1. Mg5S4Te (space group R-3m), neutral Mg monovacancy (site 2 of 3), 30-atom simulation cell, with respect to the elemental phases: GGA-PBE (remark: doubtful: it includes the strain energy of another functional's geometry) E_form 2.7 eV
2. In5GaN6 (space group P3m1), neutral interstitial Ga, 36-atom simulation cell, with respect to the elemental phases: vdW-DF-C09 (remark: doubtful: it includes the strain energy of another functional's geometry) E_form 3.7 eV
3. cubic Sc2O3, neutral O monovacancy, in the scandium-rich limit, using a cell of 40 atoms: GGA-PBE (remark: doubtful: it includes the strain energy of another functional's geometry) E_form 0.6 eV
4. ZnTe (space group P6_3mc), neutral Zn monovacancy (site 2 of 2), in the tellurium-rich limit, using a cell of 32 atoms: PET-OMat-S+D3(BJ) (machine-learned potential) E_form 1.2 eV
5. HgZnSeTe (space group R3m), neutral Te antisite on the Zn site, 28-atom simulation cell, with respect to the elemental phases: MACE-MPA-0 (machine-learned potential) E_form 1.5 eV
6. Nb2MoSi6 (space group C222), neutral Nb vacancy, 36-atom cell, from the pure elements: optB88-vdW (remark: doubtful: it includes the strain energy of another functional's geometry) E_form 3.0 eV
7. ZrTiN2 (space group R-3m), neutral N monovacancy (next to 3 Ti and 3 Zr), 32-atom simulation cell, with respect to the elemental phases: r²SCAN (remark: doubtful: it includes the strain energy of another functional's geometry) E_form 3.3 eV
8. NbWS3Se (space group P3m1), neutral H interstitial, 24-atom simulation cell, with respect to the elemental phases: MACE-MPA-0 (machine-learned potential) (remark: doubtful: it includes the strain energy of another functional's geometry) E_form -0.1 eV